Calculated properties

- [Ta(O2)2(OH)(H2O)3](aq), distorted dodecahedral, singlet, ligand bound by 4 O; ligand, in any protonation state: peroxide: ωB97M-V/SMD//B3LYP-D4 with no outer waters lowest Wiberg bond order from Ta to the ligand's O 0.66, highest Wiberg bond order from Ta to the ligand's O 0.73, bond order between tantalum and coordinated OH⁻ from Wiberg analysis 0.78, lowest Ta–O(H2O) WBI 0.30, WBI_max(Ta–OH₂) 0.34
- Ti(HCl)NCl2* formation from Ti(NH)Cl3* on N/Ti-terminated TiN(100): harmonic transition-state theory on optB88-vdW//rev-vdW-DF2 (remark: the same calculation in rev-vdW-DF2 missed its lab check on barriers) lg(k_fwd/s⁻¹) at 200 °C -12.1, lg(k_fwd/s⁻¹) at 300 °C -7.4, lg(k_fwd/s⁻¹) at 400 °C -4.2
- α-quartz SiO2 in P3221, As on Si's site next to a vacancy of Si, charge -3, atom: Si with 5 O at 1.63 to 1.83 Å, 1.8 Å from the defect: r²SCAN Si Bader charge q (ground state) 3.25 e, change in Si Bader charge relative to the perfect crystal 0.02 e
- amorphous HfO2 with 6.7 OH per nm², after adsorbing 1.7 HCl per nm², 1.20 nm² cell: r²SCAN+rVV10 (remark: one patch of a glass that a learned potential made) pre-modification mean Bader charge of surface O that becomes bonded to 1 added H -1.27 e, mean QTAIM (Bader) atomic charge of surface O in the modified surface, 1 added H attached -1.25 e
- clean W(110), surface W atom (bonded to 10 W, and to Cl of the adsorbate; level with the adsorbate-free surface's top heavy atom; one of 7 alike) beside reacted WCl5 (split into Cl3W (on W) and 2 × Cl (on W)), adsorbed at an areal density of 0.88/nm²: r²SCAN ΔSCF on r²SCAN+rVV10 geometries (remark: its lab check passed, but had no case like this; other products may be lower) EB(W 4f7/2) (EF = 0, calibrated to one experimental line) 31.20 eV, XPS chemical shift of W 4f7/2 from the substrate component -0.19 eV, initial-state contribution to the W 4f7/2 core-level shift relative to the substrate peak 0.02 eV, W 4f7/2 core-level shift from the substrate line (final-state part only) -0.21 eV
- clean Ru(0001), band of the antisymmetric C-H stretch of CH3 bonded to three Ru (one mode per cell) at the reacting site before the step Me* + H* → CH4 (earlier: CH4 dissociates at a bond to H), cell area 1.0 nm²: GGA-PBEsol (remark: such values missed their lab check in r2SCAN+rVV10) ω_harm 2640 cm^-1
- H-adatom-decorated Re_Mo in isolated 1L 2H-MoTe2: r²SCAN+rVV10 + SOC (remark: the same atoms are lower as another defect; such values missed their lab check) transition level ε(-/0) measured from the VBM 0.99 eV, transition level ε(-/0) measured down from the CBM 0.05 eV, ε(0/-1) vs. vacuum -3.95 eV
- aqueous cleavage of the Sb-O bond of Sb(OH)2-OSb(OH)2 (a cluster model of the native oxide of a III-V compound of Sb) by F⁻, 3 additional explicit H₂O, etchant at 1 mol L⁻¹, alternative pathway (associative) rather than the lowest found: r²SCAN-D4/SMD//B3LYP-D4 (remark: this method missed its lab check; rough, as a constrained structure stands in for a saddle) largest free energy barrier at 25 °C measured from the reactants or any preceding minimum 49.4 kJ/mol
- reaction RhF6(g) + 5/2 SiH2Cl2(g) → RhSi(s) + 3/2 SiF4(g) + 5 HCl(g): optB88-vdW//rev-vdW-DF2 (remark: this method missed its lab check, putting depositions too far uphill) ΔEel for the reaction -12.49 eV, free energy of reaction, ΔGr, at 200 °C and a partial pressure of 1 bar for each gas -14.22 eV, free energy of reaction, ΔGr, at 300 °C and a partial pressure of 1 bar for each gas -14.57 eV, free energy of reaction, ΔGr, at 400 °C and a partial pressure of 1 bar for each gas -14.91 eV
- a layer of atomic O on the Al/Ni-terminated NiAl(110) surface, 5.7 O atoms/nm²: rev-vdW-DF2 (remark: this method missed its lab check on pure metals; metastable, as a structure with another adatom moved lies lower) mean adsorption energy per O atom (O taken from gaseous H2O minus H2, negative if exothermic) -1.09 eV
- m-ZrO2(-111) hydroxylated with 4.5 bridging OH nm⁻², reaction [C4H10O3P]H* + MoO2Cl2 → [C4H10O3P]MoO2Cl* + HCl at a full inhibitor layer of butylphosphonic acid (bound by BuPO3H2 + OH* → PC4H10O3* + H2O; 4.5 per nm²), 1.33 nm² supercell: HSE06-D3(BJ)//r²SCAN+rVV10 (remark: not checked against measurements; an unconfirmed saddle; the reference layer relaxed to a lower form) ΔE‡ relative to the separated reactants 0.26 eV, activation barrier relative to the adsorbed state 0.87 eV
- Cu + Rb system (two neutral atoms in free space), most stable electronic state found, E = 0 for the dissociated atoms: scalar-relativistic MP2 (remark: not checked against measurements) interaction potential at an internuclear distance of 2.4 Å -0.890 eV
- the gas-phase dissociative ionization e⁻ + Mo(EtCp)(CO)2 → Mo(EtCp)(CO) + CO⁺ + 2 e⁻: ωB97M-V//ωB97X-D3(BJ) (remark: not checked against measurements) thermodynamic threshold energy at 0 K 16.16 eV
- amorphous InGaO_x (In/Ga = 1/1), In atom (neighbours O at 2.06, 2.07, 2.10 and 2.12 Å; nearest metal Ga at 3.18 Å; 2.13 Å from the defect) at an O vacancy (charge +1; the missing O was bonded to 2 In and 1 Ga; nearest metals Ga at 2.0 Å, In at 2.1 Å, In at 2.2 Å, Ga at 3.7 Å and In at 3.7 Å): LAK on r²SCAN geometries (remark: a learned potential made the glass; this form is never the stable one in HSE06) site-projected s spin magnetisation (PAW sphere) 0.029 electrons, spin-up minus spin-down p occupancy of the atom's PAW sphere 0.018 electrons, d contribution to the atomic spin moment inside the PAW sphere 0.009 electrons
- Hf2Co in Fd-3m, r2SCAN structure: HSE06 + Boltzmann transport with a constant relaxation time (remark: the same calculation in r2SCAN missed its lab check on Hall coefficients for a constant mean free path) ordinary RH (295 K, B → 0) -1.55 ×10⁻¹⁰ m³/C
- Si0.5Ge0.5(100), with OH on each dimer's Si and H on its Ge, on alternate sides of the row, etch step (*Ge)(*GeH)(*Si)Si(OH) + HCl(g) → (*Ge)(*GeH)SiCl(OH) + *SiH (HCl breaking the Si-Si back bond), at the Si that starts bonded to O at 1.66, Si at 2.36, Ge at 2.40 and Ge at 2.47 Å, whose 2.36 Å bond breaks, 1.22 nm² cell: r²SCAN+rVV10 (remark: one random arrangement of the alloy) zero-point vibrational energy (ZPVE) correction to the barrier height from the adsorbed state -0.08 eV, vibrational zero-point correction to the saddle-point energy relative to the infinitely separated reactants -0.02 eV, ZPE correction to E_ads (before reaction) 0.06 eV, change in zero-point energy from the separated reactants to the product 0.09 eV
- Tc + Tl system (two neutral atoms in free space), unrestricted formalism, lowest electronic state obtained: scalar-relativistic Hartree-Fock (remark: unlike r2SCAN's) net unpaired electron count at an internuclear distance of 1.6 Å 4
- reaction TiCpCl3* + H* → TiCl3* + CpH* on Al-terminated γ-TiAl(110): r²SCAN+rVV10//rev-vdW-DF2 (remark: this method puts whole depositions too far uphill; the energy of spin polarization is rev-vdW-DF2's; the slab's lower magnetic state isn't used) ΔE of reaction with adsorbates at infinite separation 0.30 eV
- amorphous In-Ga-Zn oxide (In:Ga:Zn = 2:1:1), O atom (neighbours Ga at 1.91 Å (which has 5 O), In at 2.05 Å (5 O), In at 2.25 Å (6 O), In at 2.36 Å (6 O)), defect-free, quenched sample 3, 1 eV broadening, energy scale calibrated to ZnO's measured peak: LAK with a full core hole on r²SCAN geometries (remark: such values missed their lab check; a learned potential made the glass) E_onset (O K-edge, σ = 0.25 Mb) 531.31 eV, absorption-weighted mean photon energy ⟨E⟩ at the O K edge from 528 to 548 eV 538.97 eV, energy of the 1st of 4 peaks in the oxygen K-edge X-ray absorption spectrum 534.8 eV, O K-edge absorption peak energy (2nd of 4 peaks) 537.8 eV, hν at O K-edge XAS peak 3 of 4 539.9 eV, position of the 4th of 4 absorption peaks at the O K edge 547.2 eV
- gaseous NHSiMe3, name: trimethylsilylaminyl radical: ωB97X-D3(BJ) ZPVE 3.363 eV
- porous organosilicate glass (SiCOH) with a CH3:Si ratio of 2:3 (Si27C18O45H54 model), reaction Si-O + H2 → Si-H + H-O of one molecule with one Si-O bond, minimum from a search over such bonds: PBE0-D3(BJ) on r²SCAN+rVV10 geometries (remark: the same calculation in r2SCAN+rVV10 missed its lab check on reaction energies; the glass is a bond-switching model) E(product) − E(empty glass) − E(free molecule) 0.87 eV
- monoclinic HfZrO4 (HZO) in Pc, H in an interstitial position adjacent to a Ga dopant on a Hf site, polar orthorhombic phase, Hf and Zr in alternate (001) planes, charge -2, C1 symmetry, local vibrational mode: the highest of 3: HSE06 at r²SCAN's lattice (remark: the structure may be metastable in r2SCAN) harmonic vibrational wavenumber 1532 cm^-1
- an isolated pair of neutral N and Cl atoms, lowest electronic state found, spin-unrestricted: scalar-relativistic r²SCAN net unpaired electron count at an internuclear distance of 0.1 Å 2, net unpaired electron count at an internuclear distance of 0.125 Å 2, net unpaired electron count at an internuclear distance of 0.15 Å 0.00, net unpaired electron count at an internuclear distance of 0.2 Å 0.00, net unpaired electron count at an internuclear distance of 0.25 Å 0.00, net unpaired electron count at an internuclear distance of 0.3 Å 0.00
- MoO2Cl2(ads) → MoOCl2(ads) + O(ads) on MoSi2(112) (tetragonal, Si termination, H precoverage 7.3 nm⁻²), surface cell area 1.24 nm²: rev-vdW-DF2 (remark: this method missed its lab check on clean surfaces' barriers; the surface itself rearranges; the layer rearranges into a higher form than its reference, and a lower one may exist) apparent activation energy relative to the gas-phase reactant -2.23 eV